DFT results

* oxygen vacancy with incorporated hydrogen near the interface between amorphous Al2O3 and the amorphous SiO2 beneath it, z = 1.2 Å into amorphous Al2O3, with z = 0 at interface 1: HISS (remark: one site in one model; shallow levels aren't counted; the passivant doesn't stay bonded at the defect; includes a wider rearrangement of the stack) stable charge with the Fermi level at the VBM of amorphous Al2O3 3 e, stable charge with the Fermi level at the CBM of amorphous Al2O3 -1 e